First-principles data

Compound & Symmetry & System & Method & Result \\
\hline
GaAs & F-43m & Ge on Ga's site at the Ga core of the 90° Shockley partial, Burgers vector 1/6⟨112⟩, line along ⟨110⟩, glide plane (111), core structure: glide set, with the double-period reconstruction, one defect per 16.0 Å of line & DFT (r2SCAN) & nearest-neighbor distance of Ge in bulk, q = +1 2.46 angstrom; Löwdin charge of Ge in the bulk, charge state +1 0.25 e \\
elemental rhodium (Rh) & Fm$\bar{3}$m & Ge solute substituting for Rh at the edge dislocation with Burgers vector 1/2⟨110⟩, Burgers vector b = 1/2⟨110⟩, ξ = ⟨112⟩, glide on (111), linear defect density of 1 per 9.3 Å & DFT-PBEsol & distance between Ge and its closest neighboring atom in the bulk 2.67 angstrom; Löwdin atomic charge on Ge (bulk) -0.37 e \\